1. monoclinic Ho$_{5}$S$_{7}$ (C2/m): DFT (r2SCAN) interband ε2 (3 eV) 0.46, interband ε2 (5 eV) 8.4
2. Rb3OsO4(OH)2 (P21/m): DFT (r2SCAN) mean Bader charge (Rb) 0.87 e, mean Bader charge (Os) 2.72 e, mean Bader charge (O) -1.08 e, mean Bader charge (H) 0.57 e
3. orthorhombic InTe$_{3}$ (Cmcm): r2SCAN+rVV10 shear modulus 14.5 GPa, Young's modulus 38.9 GPa, Poisson ratio 0.34, density 6.73 g/cm³, hydrostatic bulk modulus 36.0 GPa, universal anisotropy index 3.2
4. orthorhombic BaCrF$_{5}$ (P2$_{1}$2$_{1}$2$_{1}$): r2SCAN+U mean spins with what they induce (Cr) 3 μB